{"formula": "HgSbAs", "sg": "P3m1", "case": "Ga substituting for Sb, 1 in 9", "xc": "DFT (r2SCAN)", "remark": "doubtful", "density of states within about 0.4 eV of the Fermi level [states/eV per atom]": 0.237}
{"formula": "Sc₄AsS₄", "sg": "I4/m", "case": "point defect Ga_As, 1 in every 4 substituted", "xc": "DFT-LDA", "density of states within about 0.4 eV of the Fermi level [states/eV per atom]": 0.381}
{"formula": "MgBe₂Zn₂S₅(112̄0) surface", "sg": "R3m", "case": "film thickness 5.5 Å", "xc": "r2SCAN+D3(BJ)", "calculated smallest direct gap [eV]": 3.067}
{"formula": "In₃As₂Sb", "sg": "P3̄m1", "xc": "HISS", "density of states within about 0.4 eV of the Fermi level [states/eV per atom]": 0.390}
{"formula": "HfMoCN", "sg": "P31m", "case": "point defect Bi_Mo (3-fold site), 1 in every 9 substituted", "xc": "DFT (PBEsol)", "density of states within about 0.4 eV of the Fermi level [states/eV per atom]": 0.326}
{"formula": "AgAlSiTe₄", "sg": "I4̄", "case": "neutral point defect Liᵢ, simulation box of 35 atoms", "xc": "DFT-LDA", "calculated widest gap near the Fermi level [eV]": 1.079, "calculated gap between filled and empty levels [eV]": 0.000}
{"formula": "YFBr2", "case": "Te substituting for Br in a sheet, 1 in 18", "xc": "DFT-LDA", "electron affinity [eV]": 6.05}
{"formula": "AuAlClBr₃", "sg": "P1", "xc": "r2SCAN+D3(BJ)", "calculated band gap [eV]": 2.76}
{"formula": "Ge4SSe2Te", "sg": "Pm", "case": "sheet, 3 layers", "xc": "hybrid DFT (HSE06)", "remark": "doubtful", "electron affinity [eV]": 3.34}
{"formula": "TiNbNi₂", "sg": "Imma", "xc": "PET-OMat-S (machine-learned potential)", "volume [Å³/atom]": 14.1}
{"formula": "CaMg₃O₄", "sg": "Cmmm", "xc": "DFT (r2SCAN)", "lattice constant a [Å]": 6.194, "lattice constant b [Å]": 8.747, "lattice constant c [Å]": 3.089}
{"formula": "HfZr₃Ta₂N₆", "sg": "Cm", "case": "point defect Cl_N (next to 2 Hf, 2 Ta and 2 Zr), 1 in every 18 substituted", "xc": "optPBE-vdW", "density of states within about 0.4 eV of the Fermi level [states/eV per atom]": 0.357}
{"formula": "Pt₂Cu", "case": "(0001) film, thickness ~13 Å, Pd replacing the outermost Pt atoms", "xc": "DFT (PBEsol)", "mean distance to the nearest neighbour [Å]": 2.604, "height between the outermost atoms [Å]": 10.81, "distance from a replaced site to the nearest atom of the rest of the film [Å]": 2.590}
{"formula": "HfZrSn₂S₈", "sg": "I4̄m2", "case": "neutral point defect Hfᵢ, supercell size: 24 atoms, reference: pure elements", "xc": "vdW-DF3-opt2", "remark": "doubtful: it includes the strain energy of another functional's geometry", "formation energy [eV]": -1.72}
{"formula": "TaCrAlC", "case": "(10-10) film, thickness ≈ 8 Å, indices referred to the ordered cell, Zr substituted for the outermost Al", "xc": "DFT (r2SCAN)", "density of states within about 0.2 eV of the Fermi level [states/eV per atom]": 0.577, "spin polarisation near the Fermi level [%]": 18.89, "largest spin moment on one atom [μB]": 2.995}
{"formula": "In₅GaAl₂As₈", "sg": "Pm", "case": "neutral point defect V_In (site 5 of 5), supercell size: 32 atoms, reference: pure elements", "xc": "DFT (r2SCAN)", "remark": "doubtful", "formation energy [eV]": 3.72}
{"formula": "WMo3P6As2", "sg": "Cm", "case": "neutral W-on-As antisite (next to 3 Mo and 1 P), 36-atom cell, from the pure elements", "xc": "MACE-MPA-0 (machine-learned potential)", "formation energy [eV]": 2.66}
{"formula": "Na₂ZnGeO₄", "sg": "Pc", "case": "neutral point defect Zn_Na (site 1 of 2), supercell size: 32 atoms, reference: pure elements", "xc": "SevenNet-0 (machine-learned potential)", "formation energy [eV]": 1.64}
{"formula": "Au₂Cu₃InSn₆(112̄0) surface", "sg": "R3̄", "case": "film thickness 7.5 Å", "xc": "hybrid DFT (HSE06)", "calculated band gap [eV]": 0.00}
{"formula": "Hf₂Zr₂SnS₁₀", "sg": "C2/m", "xc": "PET-OMat-S+D3(BJ) (machine-learned potential)", "formation energy [eV/atom]": -1.44}
{"formula": "Mg2CdO3", "sg": "Cc", "case": "(010) surface, 10.1 Å film", "xc": "r2SCAN+D3(BJ)-ATM", "electron affinity [eV]": 3.46}
{"formula": "In₃GaTe₃Se", "case": "sheet", "xc": "DFT (r2SCAN)", "mean distance to the nearest neighbour [Å]": 2.698, "height between the outermost atoms [Å]": 5.567, "lattice constant a [Å]": 4.192, "lattice constant b [Å]": 7.266, "mean distance from Se to its 3 nearest neighbours [Å]": 2.616, "mean distance from Te to its 3 nearest neighbours [Å]": 2.815}
{"formula": "Zr₆In₄AlGa", "sg": "I4/mmm", "xc": "TM", "formation energy [eV/atom]": -0.47}
{"formula": "MoVSe₂Te₂", "sg": "P6̄m2", "xc": "HSE06+D3(BJ)", "largest spin moment on one atom [μB]": 1.366}
{"formula": "Zr₃S₂Se₃Te", "sg": "Cm", "xc": "rev-vdW-DF2", "density of states within about 0.4 eV of the Fermi level [states/eV per atom]": 0.201}
{"formula": "In₂Ga₃P₄As", "sg": "Imm2", "case": "neutral point defect V_P (site 2 of 4), simulation box of 30 atoms", "xc": "r2SCAN+SOC", "calculated widest gap near the Fermi level [eV]": 0.316, "calculated gap between filled and empty levels [eV]": 0.000}
{"formula": "ordered AlP₀.₅As₀.₅", "sg": "C2/m", "case": "point defect Ge_P, 1 in every 12 substituted", "xc": "optB86b-vdW", "density of states within about 0.4 eV of the Fermi level [states/eV per atom]": 0.245}
{"formula": "Cs₂HgClBr₃", "sg": "Immm", "case": "neutral point defect Hgᵢ, simulation box of 35 atoms", "xc": "hybrid DFT (HSE06)", "calculated widest gap near the Fermi level [eV]": 1.891, "calculated gap between filled and empty levels [eV]": 1.891}
{"formula": "Pd3Se4", "sg": "R-3m", "case": "P substituting for Se (site 1 of 2), 1 in 16", "xc": "rVV10", "density of states within about 0.4 eV of the Fermi level [states/eV per atom]": 0.484}
{"formula": "La2PdNi3As4", "sg": "P-4m2", "case": "neutral Pd-on-Ni antisite (4-fold site), 30-atom cell", "xc": "hybrid DFT (HSE06)", "density of states within about 0.4 eV of the Fermi level [states/eV per atom]": 0.322}
{"formula": "TaFe₄Al₃", "sg": "P4/mmm", "case": "neutral point defect V_Al (next to 5 Al, 8 Fe and 1 Ta), supercell size: 32 atoms, reference: pure elements", "xc": "DFT (PBEsol)", "remark": "doubtful: the cells may be in different spin or electronic states, so their differences needn't come from the stated change", "formation energy [eV]": 3.74}
{"formula": "RuCuZn₂", "sg": "C2/m", "xc": "AM05", "density of states within about 0.4 eV of the Fermi level [states/eV per atom]": 0.547}